crystal & symmetry & case & theory & remark & result \\
\hline
amorphous indium gallium zinc oxide with an atomic ratio of In:Ga:Zn = 1:3:2 & - & O atom (bonded to 1 In, 1 Ga and 1 Zn; 3.28 Å from the defect) at an O vacancy (charge +2; the missing O was bonded to 1 In, 1 Ga and 2 Zn; nearest metals Ga at 1.9 Å, Zn at 2.3 Å, Zn at 2.3 Å, In at 2.8 Å and Zn at 3.4 Å) & DFT (r2SCAN) & not checked against measurements; a learned potential made the glass; without the cell's charged background, about 0.2 eV higher per unit of positive charge; with the core hole its sign may differ & initial-state O 1s core-level binding energy shift relative to the O average in the defect-free film 0.22 eV; initial-state O 1s core-level binding energy shift relative to the same atom in the defect-free structure 0.22 eV \\
hydroxylated α-Al$_2$O$_3$(0001), with 5.1 terminal OH and 5.1 bridging OH per nm² & - & reaction O-H* + GaMe3 → O-GaMe2* + CH4 (first ligand exchange), computational cell spanning 1.37 nm^2 & HSE06-D3(BJ)//r2SCAN+rVV10 & r2SCAN+rVV10 missed its lab check on barriers & energy barrier relative to the adsorbed reactants 0.80 eV; transition state energy E$_{TS}$ referenced to the non-interacting reactants -0.17 eV; reverse energy barrier from the product state before desorption 1.80 eV \\
InGaZnO$_4$ (amorphous) & - & Ga atom (bonded to 5 O and 1 H; to 5 O without the defect; 1.90 Å from the defect) at an O vacancy with one H 2.2 Å away (charge -1; as H on metal; the missing O was bonded to 1 In, 1 Ga and 1 Zn; the metals nearest to the vacant site are In at 1.6 Å, Ga at 1.7 Å, Zn at 2.5 Å, Zn at 2.7 Å and Ga at 3.7 Å) & DFT (r2SCAN) & such values missed their lab check; a learned potential made the glass; metals trap two of the electrons, and in HSE06 such forms are almost never as stable as charge +1 & C_Q(⁷¹Ga) -11.9 MHz; asymmetry η$_Q$ of the quadrupole coupling tensor 0.25 \\
NiSi2 & Fm-3m & In migration by the vacancy mechanism, on Si's site, paired with a vacancy of Si & optB86b-vdW on r2SCAN geometries & the same calculation in r2SCAN missed its lab check; an upper bound & extrinsic diffusion activation energy (fixed vacancy concentration) 1.02 eV \\
Ga$_2$O$_3$ (amorphous) & - & Ga atom (bonded to 4 O at 1.86 to 1.92 Å), no defects, quench #7 & LAK on r2SCAN geometries & such values missed their lab check; a learned potential made the glass & C_Q(⁷¹Ga) 14.0 MHz \\
low quartz (SiO$_2$) & - & $\mathrm{Li_{i}}$–$\mathrm{Mg_{Si}}$ center, charge +1, spin 1, about C2 symmetry, nucleus: Si with 4 O at 1.60 to 1.64 Å, 3.3 Å from the atom with the most spin, mean of 2 alike & PBEsol on HSE06 geometries & the ground state is unsure; the isotropic part lacks core polarization & ²⁹Si Fermi contact term 0.69 MHz; axial spin-dipolar term b of the ²⁹Si A-tensor (A∥ = a$_{iso}$ + 2b) -0.21 MHz \\
baddeleyite (ZrO$_2$) & - & $\mathrm{Ta_{Zr}}$–$\mathrm{Si_{Zr}}$ center, charge 0, spin 1/2, about C1 symmetry, nucleus: Ta with 7 O at 1.95 to 2.27 Å, part of the defect, 3.74 Å from the atom with the most spin & DD-PBE0 on HSE06 geometries & transition-metal guests' couplings missed their lab check; this charge is never the stable one; the PAW potential made test molecules' isotropic parts too large; the isotropic part lacks core polarization & isotropic part a$_{iso}$ of the ¹⁸¹Ta hyperfine tensor -10.5 MHz \\
CH$_3$OH* on Rh(211) at an EtCp precoverage of 1.7 nm⁻² & - & periodic surface cell of 1.78 square nanometres & rev-vdW-DF2 & - & nearest surface Rh distance from adsorbate O 2.31 Å; d(C–H) in the adsorbate 1.10 Å; d(C–O) in the adsorbate 1.44 Å; d(O–H) in the adsorbate 1.00 Å \\
adsorbed Cl atom on the Si-terminated TaSi$_2$(10$\bar{1}$2) surface precovered with 7.9 CH$_3$/nm² & - & periodic surface cell of 1.53 square nanometres & rev-vdW-DF2 & this method missed its lab check on clean surfaces; the surface itself rearranges; the layer has a lower arrangement that the search missed & adsorption energy (negative values indicate binding) -3.64 eV; adsorption energy penalty vs. the clean surface (positive = weaker binding) -0.01 eV \\
amorphous In-Zn oxide (In:Zn = 1:5) & - & O atom (bonded to 4 Zn; 2.96 Å from the defect) at an O vacancy holding two H (charge 0; as two H on metals; the missing O was bonded to 2 In and 2 Zn; nearest metals Zn at 1.9 Å, In at 2.2 Å, In at 2.5 Å, Zn at 2.7 Å and Zn at 3.6 Å) & HSE06 on r2SCAN geometries & such values missed their lab check; a learned potential made the glass; the sign means little, as η is near 1 & oxygen-17 quadrupolar coupling C_Q 1.16 MHz \\
NiAl & Pm$\bar{3}$m, cubic & kink in the [1$\bar{1}$1]-oriented step on the (110) surface, unreconstructed (10 7 $\bar{2}$) vicinal slab, 11.6 Å between kinks, 8.5 Å terraces, kink with a surplus of 0.5 Al atoms relative to the crystal and its terraces, 7-fold coordinated Al (neighbours within 2.98 Å) & DFT (PBEsol) & - & outward displacement from the bulk position normal to the vicinal surface -0.12 Å; average bond length change relative to bulk -2.1 % \\
Si & - & $\mathrm{Te_{Si}}$–$\mathrm{Al_{Si}}$ center, lowest-energy structure taken separately for each charge & DD-r2SCAN & - & lowest eigenvalue of the elastic dipole tensor in charge state 0 (positive for lattice expansion) 6.2 eV; intermediate principal elastic dipole component, charge 0 (sign convention: positive = expansive) 11.9 eV; largest eigenvalue of the defect force-dipole tensor at charge 0 (positive when the defect expands the lattice) 11.9 eV \\
a Ge vacancy near the interface of Al2O3 on Ge(001) & - & 3.3 Å into the Ge from interface 1, the upper (001) face of Ge against Al2O3, at a site bonded to 4 Ge, Fermi level at the VBM of Ge, against Ge & hybrid DFT (HSE06) & one site in one model; not converged with the cell's size; not checked against measurements & formation energy of the -2 charge state 2.69 eV; formation energy of the -3 charge state 3.41 eV; formation energy of the -4 charge state 4.40 eV \\
Al(C$_2$H$_5$)$_3$F/RuAl(110) with mixed Al/Ru termination & - & - & rev-vdW-DF2 & this method missed its lab check; a bond is so stretched that an adsorbate may be little more than its pieces; some starts fell apart, so it may be short-lived & formation energy relative to Al(s), CH$_4$(g), HF(g) and H$_2$(g) 0.89 eV \\
bromellite (BeO) & - & $\mathrm{V_{O}}$, net magnetization 0 μB (q = -2), 1 μB (q = -3) & HISS & a lower electronic state was found; one charge is never the lowest (negative U); such values missed their lab check & Franck–Condon energy E$_{FC}$ in final charge state -2, from the ground-state geometry of initial charge state -3 2.36 eV; Franck–Condon energy E$_{FC}$ in final charge state -3, from the ground-state geometry of initial charge state -2 1.48 eV \\
shorted W(110)/w-Al$_{0.67}$Sc$_{0.33}$N(0001)/Al(111) stack, listed bottom/film/top & - & 8 cation planes thick, ordered alloy with zigzag chains of the rarer cation, bcc W and fcc Al strained to fit the film, abrupt single-domain model, polarized toward the top interface, at the interface that the polarization points away from & r2SCAN+rVV10 & not checked against measurements & density of atomic contacts across the interface between film-side Sc and electrode-side W 15.7 per nm²; shortest Sc(film)–W(electrode) distance 2.70 Å; average Sc–W contact length (Sc in the film, W in the electrode) 3.30 Å \\
amorphous In-Ga-O with In:Ga = 3:1 & - & O atom (of a hydroxyl; neighbours Ga at 2.00 Å (which has 6 O), In at 2.14 Å (6 O); H at 0.979 Å; 0.98 Å from the defect) at interstitial H (charge +1; as a hydroxyl; nearest metals Ga at 2.5 Å, In at 2.5 Å, Ga at 2.7 Å, In at 2.7 Å and Ga at 3.0 Å) & r2SCAN ΔSCF & a learned potential made the glass; includes a lasting rearrangement of the glass; without the cell's charged background, about 0.2 eV higher per unit of positive charge & oxygen 1s core-level binding energy minus its mean value in the film without defects 1.36 eV \\
Pt$_2$Si & I4/mmm, tetragonal & freestanding 0.81-nm-thick (112)-oriented thin film, conduction along [11$\bar{1}$] at 300 K, 4 atomic planes thick & RPBE on rescaled r2SCAN geometries & not checked against measurements & Sharvin conductance per unit width with E$_F$ shifted by -0.2 eV 8.52 G₀/nm; Sharvin conductance per unit width with E$_F$ shifted by -0.1 eV 8.79 G₀/nm; Sharvin conductance per unit width with E$_F$ shifted by +0.1 eV 8.65 G₀/nm; Sharvin conductance per unit width with E$_F$ shifted by +0.2 eV 8.81 G₀/nm \\
amorphous indium gallium zinc oxide with an atomic ratio of In:Ga:Zn = 1:2:1 & - & O atom (bonded to 1 In, 1 Ga and 2 Zn at 1.92 to 2.19 Å), no defects, quench #6 & LAK on r2SCAN geometries & such values missed their lab check; a learned potential made the glass & oxygen-17 quadrupolar coupling C_Q -1.78 MHz \\
amorphous indium gallium zinc oxide with an atomic ratio of In:Ga:Zn = 3:1:1 & - & O atom (neighbours Ga at 1.85 Å (which has 5 O), Ga at 1.95 Å (6 O), In at 2.16 Å (5 O)), pristine structure from quench run 8, 1 eV line broadening, absolute energy scale set by the measured peak of ZnO & r2SCAN with a full core hole & not checked against measurements; a learned potential made the glass & O K-edge absorption cross section at the 1st of 4 peaks 1.01 Mb; σ$_{abs}$ at O K-edge peak 2 of 4 0.76 Mb; O K-edge absorption cross section at the 3rd of 4 peaks 0.62 Mb; O K-edge NEXAFS peak height (absolute cross section, 4th of 4 peaks) 0.65 Mb \\
hydroxylated m-HfO$_2$(001) with 7.6 bridging OH/nm² & - & band of the O-H stretch of OH bonded to two Hf and Mo (one mode per cell) at the reacting site before the step O-H* + O-MoO2Cl* → (O)2MoO2* + HCl (earlier: MoO2Cl2 binds at O-H and loses Cl as HCl), slab model with a cell area of 1.1 nm² & DFT (PBEsol) & not checked against measurements; rough, from few k-points & sum of the two in-plane components of the infrared intensity per cell 170 km/mol \\
gas-phase abstraction Ru(acac)3 + H → Ru(CH3C(O)CHC(CH2)O)(acac)2 + H2 & - & acac: acetylacetonate & PW6B95-D3(BJ)//ωB97X-D3(BJ) & the same calculation in ωB97M-V missed its lab check on transition metals' reaction enthalpies & enthalpy of reaction at 298 K -51.9 kJ mol⁻¹ \\
4H-SiC & - & $\mathrm{Mg_{Si}}$–$\mathrm{Al_{Si}}$ center, lowest-energy structure taken separately for each charge & DD-r2SCAN & the spin is unsure; not checked against measurements & Ω$_{rel}$ for q = -1 with E$_F$ at the valence-band maximum 11.3 Å3; relaxation volume at charge -1, Fermi level at the bottom of the conduction band 10.8 Å3; ∂E^f/∂ε$_{biax}$, (001) plane, tensile ε > 0, q = -1, E$_F$ = VBM -305 meV/%; dE_f/dε for uniaxial stress ∥ [100] (ε > 0 in tension, q = -1, E$_F$ = E$_{VBM}$, min. over orientations) -157 meV/%; maximum strain derivative of the defect formation energy over orientations, uniaxial tension along [100], charge state -1, Fermi level at the VBM -104 meV/% \\
NbSi$_2$ & P6$_2$22, hexagonal & C40-type structure, tensile axis [2$\bar{1}$$\bar{1}$0], uniaxial stress state & DFT (r2SCAN) & - & minimum acoustic wave modulus ρv_min² (15% strain in tension) 35.0 GPa \\